Simulation summary

1. Al$_2$As$_3$B, film with its surfaces parallel to the (010) planes, about 11 Å thick (on the ordered crystal's own axes): HSE12s E$_{vac}$ − E$_{VBM}$ 5.1 eV
2. platinum copper arsenide Pt$_6$Cu$_5$As [Immm]: r2SCAN V/N 14 A^3/atom
3. ordered Sn$_{0.5}$Ge$_{0.5}$Bi$_2$Te$_4$ [P2/m], two-dimensional structure, 1 layer: rVV10 harmonic mean of the directional hole effective masses 0.438 m₀
4. platinum copper selenide Pt$_4$CuSe$_8$ [R$\bar{3}$m]: r2SCAN (remark: doubtful: the k-mesh, or the interpolation on it, may be too coarse) N(E) within ~0.4 eV of E$_F$ 0.255 states/eV per atom